Calculated properties

Compound; Case; Functional; Remark; Surface stress component parallel to the 5.43 Å lattice vector (positive = tensile) [N/m]; in-plane surface stress normal to the 5.43 Å lattice vector (positive = tensile) [N/m]; Magnitude of the surface shear stress along the 5.43 Å cell edge [N/m]
self-standing CeO2(110) film of 9 cationic layers derived from the bulk Fm-3m fluorite structure; pristine surface; r2SCAN+rVV10; not checked against measurements; -0.58; 3.56; 0.01